At the PBE+D3(BJ) level, GeC7 in P-6m2 (fixed SiC7 cell) shows a density of states N(E) averaged over approximately EF ± 0.2 eV of 0.053 states/eV per atom.

According to DFT-PBEsol, TiHgK2Te4 in I-42m (ε_biax = -1.5% in the (001) plane) has a calculated minimum direct band gap of 1.144 eV.

According to DFT (LDA), manganese disulfide (MnS2) in Pa-3 (antiferromagnetic order between adjacent (001) planes) has a density of states N(E) averaged over approximately EF ± 0.4 eV of 0.819 states/eV per atom and a maximum local spin moment of 1.204 μ_B. Measurements on MnS2 (pyrite, Pa-3) find an ordered moment of 5 μB (for Mn).

According to PET-OMat-S (machine-learned potential), LaAl7N8 in P4/mmm has a Voigt–Reuss–Hill shear modulus of 56.69 GPa, a VRH Young's modulus of 151.5 GPa, a stiffness matrix element C11 of 366.9 GPa, a stiffness matrix element C12 of 5.96 GPa, a stiffness matrix element C13 of 99.72 GPa and a stiffness matrix element C33 of 246.9 GPa.